Computed values

Q: What does a learned potential, on a structure that it relaxed and DFT didn't give for SrMg5Sb4 (P-3m1) (partner: Mg(0001), face: (1 0 2))?
A: The MLIP work of adhesion W_ad with Mg(0001) (MLIP-relaxed structure, no DFT relaxation) is 0.56 J/m^2, the wetting ratio with Mg(0001) from a machine-learned potential (structure relaxed with that potential, not with DFT) is 0.435 and the specific interfacial energy with the (0001) face of magnesium from an ML force field (geometry optimised by the force field rather than DFT) is 0.59 J/m^2.

Task: estimate the a learned potential, on a structure that it relaxed and DFT didn't result for Hf2TiN3 (I4/mmm) (partner: Mg(0001), face: (0 0 1)).
Answer: MLIP work of adhesion W_ad with Mg(0001) (MLIP-relaxed structure, no DFT relaxation) 1.03 J/m^2, wetting ratio with Mg(0001) from a machine-learned potential (structure relaxed with that potential, not with DFT) 0.80 and specific interfacial energy with the (0001) face of magnesium from an ML force field (geometry optimised by the force field rather than DFT) 1.16 J/m^2